Computed values

At the RPA@r2SCAN level, Bi2AsS in R-3m, no. 166 (remark: doubtful: it includes the strain energy of another functional's geometry) shows a formation energy of -0.08 eV/atom.

At the r2SCAN+D3(BJ)+SOC level, TiSn2 in I4/mcm, no. 140 shows a formation energy of -0.22 eV/atom.

At the r²SCAN level, LiSiNO in Pmmn, no. 59 shows a formation energy of -1.80 eV/atom.

At the PET-OMat-S (machine-learned potential) level, Ti3Pt2NiGa3 in P-62m shows an elastic constant C44 of 96.55 GPa, a Poisson's ratio (Hill average) of 0.297, a longitudinal speed of sound in a polycrystal of 4.936 km/s, a transverse speed of sound in a polycrystal of 2.651 km/s and an elastic Debye temperature of 355.4 K.